aluminum on the gallium site with added fluorine near the interface of a-HfO<sub>2</sub> on a-InGaZnO<sub>4</sub> (a-InGaZnO<sub>4</sub> side of interface 1, d = 6.4 Å) was studied in DFT-HSE06 (remark: one site in one model; not checked against measurements), where its energy to release F to an interstitial site 5.0 Å into amorphous InGaZnO<sub>4</sub>, Fermi level at the VBM of amorphous InGaZnO<sub>4</sub> equals 0.25 eV, its E<sub>bind</sub> (> 0 if bound) relative to interstitial F 5.0 Å into amorphous InGaZnO<sub>4</sub>, E<sub>F</sub> at mid-gap (a-InGaZnO<sub>4</sub>) equals 0.25 eV and its E<sub>b</sub> (positive if bound) vs. interstitial F 5.0 Å into amorphous InGaZnO<sub>4</sub>, E<sub>F</sub> at the conduction band minimum of amorphous InGaZnO<sub>4</sub> equals 0.25 eV.